[r2SCAN+rVV10, averaged at 300 K] BaCuSi2As3 (No. 11): average hole effective mass = 0.62 mₑ
[r2SCAN+U, averaged at 300 K] delafossite AgCrO2 (R-3m): average hole effective mass = 4.27 mₑ
[PBE, averaged at 300 K] BaZnO2 (No. 152): average hole effective mass = 5.46 mₑ
[r2SCAN+rVV10, averaged at 300 K] B4 MgS: average hole effective mass = 1.27 mₑ
[r2SCAN+rVV10, averaged at 300 K] RhTe6Cl3 (No. 167): average hole effective mass = 0.64 mₑ
[a calculation of effective masses (r2SCAN on HSE06's structure, without spin-orbit coupling)] Na4Cd2As2O (I4/mmm): average hole effective mass = 0.52 mₑ, conduction-band density of states effective mass = 0.10 mₑ, lightest principal electron mass = 0.10 mₑ, electron effective mass in the heaviest direction = 0.13 mₑ, energy separation to the next conduction band at the CBM = 0.87 eV, density of states effective mass of holes mdh = 2.64 mₑ
[r2SCAN, averaged at 300 K] PbSnI4 (P2/m): average hole effective mass = 1.08 mₑ
[r2SCAN+rVV10, averaged at 300 K] 1T-SnS2: average hole effective mass = 1.16 mₑ
[r2SCAN, averaged at 300 K] NaGeP (No. 186): average hole effective mass = 0.457 mₑ
[r2SCAN, averaged at 300 K] BaGaSbO (No. 26): average hole effective mass = 0.27 mₑ
[a calculation of effective masses (r2SCAN on HSE06's structure, without spin-orbit coupling)] Na2GeTeO6 (No. 146): average hole effective mass = 17.09 mₑ, conduction-band density of states effective mass = 0.46 mₑ, lightest principal electron mass = 0.40 mₑ, electron effective mass in the heaviest direction = 0.66 mₑ, energy separation to the next conduction band at the CBM = 3.32 eV, density of states effective mass of holes mdh = 28.28 mₑ
[r2SCAN+rVV10, averaged at 300 K] alpha-ZrI2 (P21/m): average hole effective mass = 0.894 mₑ
[a calculation of effective masses (r2SCAN on HSE06's structure, without spin-orbit coupling)] Pb2MgTeO6 (No. 225): average hole effective mass = 1.03 mₑ, conduction-band density of states effective mass = 0.51 mₑ, lightest principal electron mass = 0.50 mₑ, electron effective mass in the heaviest direction = 0.50 mₑ, energy separation to the next conduction band at the CBM = 3.71 eV, density of states effective mass of holes mdh = 2.88 mₑ
[r2SCAN, averaged at 300 K] Li2SnGeS4 (No. 121): average hole effective mass = 0.69 mₑ
[r2SCAN, averaged at 300 K] MgGa2SiN4 (No. 31): average hole effective mass = 1.21 mₑ
[r2SCAN+rVV10, averaged at 300 K] CsYTe2 (No. 166): average hole effective mass = 0.64 mₑ